DFT results

At the PBE level, hcp ruthenium [P6_3/mmc] shows an electronic DOS in a window of about ±0.2 eV centered on the Fermi energy of 0.781 states/eV per atom.
According to PBE, the (001) surface of TiNbN2 [I41/amd] (6.4 Å film) has an electronic DOS in a window of about ±0.2 eV centered on the Fermi energy of 0.531 states/eV per atom.
According to LDA, the (001) surface of C54 TiSi2 [Fddd] (4.2 Å film) has an electronic DOS in a window of about ±0.2 eV centered on the Fermi energy of 0.756 states/eV per atom.
According to PBE, the (11-20) surface of alpha-CTa2 [P-3m1] (6.2 Å film) has an electronic DOS in a window of about ±0.2 eV centered on the Fermi energy of 0.962 states/eV per atom.
According to revPBE, a (110)-oriented B2 cobalt aluminide surface [Pm-3m] (10.0 Å film) has an electronic DOS in a window of about ±0.2 eV centered on the Fermi energy of 0.587 states/eV per atom.
At the r2SCAN level, Sn2Si2Ge3C [Cm] shows an electronic DOS in a window of about ±0.2 eV centered on the Fermi energy of 0.153 states/eV per atom.
At the PBE level, a (11-20)-oriented PtSeTe surface [P3m1] (9.8 Å film) shows an electronic DOS in a window of about ±0.2 eV centered on the Fermi energy of 0.293 states/eV per atom.
At the LDA level, a (110)-oriented C11b tungsten disilicide surface (9.0 Å film) shows an electronic DOS in a window of about ±0.2 eV centered on the Fermi energy of 0.478 states/eV per atom.
According to r2SCAN, a (110)-oriented LiMg2Ga surface [Fm-3m] (9.2 Å film) (remark: doubtful) has an electronic DOS in a window of about ±0.2 eV centered on the Fermi energy of 0.275 states/eV per atom.
According to PBEsol, a (100)-oriented nickel monosilicide surface [Pmmn] (8.9 Å film) has an electronic DOS in a window of about ±0.2 eV centered on the Fermi energy of 0.377 states/eV per atom.
At the PBE level, a film, in (11-20) orientation, of PdAu (about 7 Å thick ({110} on the underlying cubic axes), with Pt for the outermost Pd) (remark: doubtful) shows an electronic DOS in a window of about ±0.2 eV centered on the Fermi energy of 0.956 states/eV per atom.
At the LDA level, the (11-20) surface of CoNiAsSb [P3m1] (7.4 Å film) shows an electronic DOS in a window of about ±0.2 eV centered on the Fermi energy of 0.777 states/eV per atom.
According to PBE, a (110)-oriented B2 LiPd surface (4.2 Å film) has an electronic DOS in a window of about ±0.2 eV centered on the Fermi energy of 0.477 states/eV per atom.
At the PBEsol level, a (10-10)-oriented hexagonal Laves phase Be2V surface (3.8 Å film) shows an electronic DOS in a window of about ±0.2 eV centered on the Fermi energy of 0.764 states/eV per atom.
At the PBE level, a (001)-oriented fcc gold surface (6.2 Å film) shows an electronic DOS in a window of about ±0.2 eV centered on the Fermi energy of 0.364 states/eV per atom.
According to PBE, Rh2Cu3Al5 [Cm] has an electronic DOS in a window of about ±0.2 eV centered on the Fermi energy of 0.345 states/eV per atom.
At the PBE level, a (100)-oriented ordered PtGe0.5Si0.5 surface [Pmn2_1] (5.4 Å film) shows an electronic DOS in a window of about ±0.2 eV centered on the Fermi energy of 0.454 states/eV per atom.
At the PBE level, the (001) surface of Fe3Ni2 [Immm] (13.3 Å film) shows an electronic DOS in a window of about ±0.2 eV centered on the Fermi energy of 0.917 states/eV per atom, a spin polarization near EF of -59.27 % and a largest atomic spin magnetic moment of 2.697 Bohr magnetons.
At the PBEsol level, a (010)-oriented PtNiCu2 surface [Cm] (5.3 Å film) shows an electronic DOS in a window of about ±0.2 eV centered on the Fermi energy of 1.053 states/eV per atom and a largest atomic spin magnetic moment of 0.660 Bohr magnetons.
At the r2SCAN+rVV10 level, 1T-palladium ditelluride shows an electronic DOS in a window of about ±0.2 eV centered on the Fermi energy of 0.472 states/eV per atom and a Fermi velocity averaged over the Fermi surface of 6.549 10⁵ m/s.
According to PBEsol, a film, in (001) orientation, of nickel diphosphide (about 14 Å thick, with S for the outermost P) has an electronic DOS in a window of about ±0.2 eV centered on the Fermi energy of 0.357 states/eV per atom.
At the PBEsol level, the (100) surface of TiSi [Cmmm] (5.4 Å film) (remark: doubtful) shows an electronic DOS in a window of about ±0.2 eV centered on the Fermi energy of 0.898 states/eV per atom.
At the r2SCAN level, a (010)-oriented CoNiB surface [Ima2] (7.4 Å film) shows an electronic DOS in a window of about ±0.2 eV centered on the Fermi energy of 0.582 states/eV per atom, a spin polarization near EF of -53.61 % and a largest atomic spin magnetic moment of 1.661 Bohr magnetons.
According to r2SCAN, ordered Ge0.5SiSn0.5C [I-4m2] has an electronic DOS in a window of about ±0.2 eV centered on the Fermi energy of 0.079 states/eV per atom.